We ran r2SCAN+rVV10 on the reaction OH* + nPrCOOH → C4H7O2* + H2O (nPrCOOH = butanoic acid) on amorphous SiO2 with 4.1 OH per nm² (1.45 nm² cell) (remark: one patch of a glass that a learned potential made; the slab has a lower form) and found that its QTAIM charge of the reacting Si atom at the transition state is 3.36 e and its QTAIM charge of the reacting H atom at the transition state is 0.66 e.
When the reaction MeSO3H → O3SMe* + H* (by O-H scission, opening one of the surface's Si-N bonds; MeSO3H = methanesulfonic acid) on amorphous Si3N4 with 4.3 NH2 and 4.3 NH per nm² (1.16 nm² cell) is calculated with r2SCAN+rVV10 (remark: one patch of a glass that a learned potential made; the slab has a lower form), the QTAIM charge of the reacting Si atom at the transition state is 3.18 e, the QTAIM charge of the reacting N atom at the transition state is -1.58 e, the QTAIM charge of the reacting O atom at the transition state is -1.52 e and the QTAIM charge of the reacting H atom at the transition state is 0.38 e.